Computed values

r2SCAN+D3(BJ) gives TiZrSnS6 (#8) a lowest optical-branch frequency at the BZ center (negative for an imaginary mode) of 23.10 cm⁻¹.

DFT (r2SCAN) gives C5Si3 (#8) a lowest optical-branch frequency at the BZ center (negative for an imaginary mode) of 285.7 cm⁻¹.

DFT-PBEsol gives ZnSnP2 (R3m) (on the lattice of ZnSnAs2) a lowest optical-branch frequency at the BZ center (negative for an imaginary mode) of 65.22 cm⁻¹.

hybrid DFT (HSE06) predicts that BaMgAsBr (#129) ((110) biaxial strain, ε = -2%) has a lowest optical-branch frequency at the BZ center (negative for an imaginary mode) of 44.41 cm⁻¹.